free-standing Hf$_{0.5}$Zr$_{0.5}$O$_{2}$ slab (parent phase: polar orthorhombic Pca21, orientation: (001), cation layers: 6), polar axis c, Hf and Zr in alternate planes, 1×2 cell, with 2 × (OH⁻ added on the positive face and H⁺ added on the negative face), doped with 2 La for Hf and 1 O vacancy per 53 Å² cell, dopants in the middle layers; r2SCAN+rVV10 (remark: not checked against measurements); avg. effective CN of La: 6.05; minimum distance between lanthanum atoms: 3.57 angstrom; minimum La–oxygen vacancy separation: 1.79 angstrom; mean change of the bond vectors well away from the dopants: 0.16 angstrom